DFT results

Q: What does PBEsol on HSE06 geometries give for interstitial N in HfZrO4 in Pc (polar orthorhombic phase, Hf and Zr in alternate (001) planes, charge -2, spin 1/2, about C1 symmetry, nucleus: O with 2 Zr at 2.03 to 2.61 Å and 2 Hf at 2.08 to 2.15 Å, 2.55 Å from the atom with the most spin) (remark: this charge is never the stable one)?
A: The isotropic ¹⁷O hyperfine coupling a is -10.6 MHz, the axial ¹⁷O hyperfine coupling b (A∥ = a + 2b) is -4.52 MHz and the net spin on the atom (in its Voronoi cell) is 0.029 electrons.

Task: estimate the CCSD(T)//ωB97X-D3(BJ) result for the gas-phase ion-pair process e⁻ + Si(NH2)2 → Si(NH2)⁺ + NH2⁻ + e⁻ (remark: not checked against measurements).
Answer: thermochemical threshold energy at 0 K 10.36 eV

Q: What does r2SCAN meta-GGA give for a Ga atom (bonded to 5 O; 3.99 Å from the defect) at an O vacancy holding one H (charge -1; as H on metal; the missing O was bonded to 3 In and 1 Zn; nearest metals Zn at 1.7 Å, In at 2.0 Å, In at 2.3 Å, In at 2.3 Å and Zn at 3.0 Å) in non-crystalline InGaZnO4 (remark: such values missed their lab check; a learned potential made the glass; it may ionize in a larger cell; metals trap two of the electrons, and in HSE06 such forms are almost never as stable as charge +1)?
A: The quadrupole coupling C_Q of ⁷¹Ga is 11.3 MHz and the field-gradient asymmetry η is 0.82.

Q: What does r2SCAN+rVV10 give for the band of the torsion of OH bonded to Hf (the lower in wavenumber of 2 such; one mode per cell) at the reacting site after the step O-H* + HfI4 → O-HfI3* + HI on HfO2(-111) (monoclinic, hydroxylated, terminal OH 2.3/nm², bridging OH 2.3/nm²) (simulation cell of 1.3 nm²) (remark: not checked against measurements; the product may have lower forms; less sure, as it couples to atoms that were held)?
A: The infrared intensity (per cell, field normal to the surface) is 4.0 km/mol.

Task: estimate the r2SCAN+rVV10 result for the reconstructed clean β-Si3N4(0001) surface after replacement of 5.3 N atoms per nm² with 3 F each (cell area 1.50 nm²) (remark: a rebuilt layer, which a real surface needn't reach).
Answer: highest occupied level of the slab's upper half (relative to vacuum) -8.19 eV and lowest unoccupied level of the slab's upper half (relative to vacuum) -2.29 eV

Q: What does r2SCAN+rVV10 give for the reaction [C2H5O]* + HfCl4 → Cl* + [C2H5O]HfCl3 at a full inhibitor layer of ethanol (bound by EtOH → C2H5O* + ½ H2; 5.7 per nm²) on clean Ru(0001) surface (supercell area of 1.57 nm²) (remark: not checked against measurements; a lower path may exist; from a constrained structure, not a true saddle; the top may be a constrained point on the way into the layer)?
A: The transition-state energy (relative to the separated reactants) is -0.17 eV.

Q: What does DFT (PBEsol) give for a single Ir adatom on Ir(111) under 1.5% biaxial compressive strain (remark: not checked against measurements)?
A: The hopping diffusion barrier in the easiest direction is 0.333 eV.

Task: estimate the optB88-vdW//rev-vdW-DF2 result for CH3CH2OH on Mo(110) with 5.3 preadsorbed Br atoms per nm² (A = 1.12 nm²) (remark: the same calculation in rev-vdW-DF2 missed its lab check on clean surfaces; the layer rearranges into a higher form than its reference, and a lower one may exist).
Answer: adsorption energy (negative if bound) -0.83 eV and change in adsorption energy from the clean surface (positive if weaker) 0.13 eV

Q: What does r2SCAN meta-GGA give for an isolated Cu adatom on an (311)-oriented fcc Cu surface (in a larger supercell of 165 lattice sites, no surface reconstruction) (remark: not checked against measurements)?
A: The formation energy (against the bulk) is 0.23 eV.

Q: What does rev-vdW-DF2 give for solid Ti(C9H15N2)(C5H4tBu)Cl2 (C9H15N2 has SMILES CC(C)c1cc(C(C)C)[n-]n1) (molecular crystal, space group C2/c, 4 formula units per primitive cell)?
A: The mean Ti-Cl bond length is 2.296 Å, the mean Ti-N bond length is 2.026 Å, the mean Ti-C bond length is 2.371 Å, the shortest intermolecular Cl-H contact is 2.66 Å, the shortest intermolecular C-H contact is 2.66 Å and the shortest intermolecular H-H contact is 2.21 Å.

Task: estimate the HSE06 hybrid DFT result for a Ge atom occupying a Ta lattice site in B-Ta2O5 (atoms exchanged with reservoirs of the pure elements) (remark: a hybrid suits this metal reservoir poorly; not checked against measurements).
Answer: formation energy with Fermi level in mid gap 5.91 eV, most stable charge with Fermi level in mid gap -1 e and formation energy with Fermi level at valence band top (charge -1) 8.29 eV

Q: What does r2SCAN+rVV10 give for the etch step F2(g) → F (near the surface, with no covalent bond to it) + F (on 1 B) (F2 breaking its F-F bond) on monolayer h-BN (1.35 nm² cell) (remark: a structure isn't fully relaxed)?
A: The change in the cell's outward dipole (with the products adsorbed, from the surface before the step) is -0.60 e Å.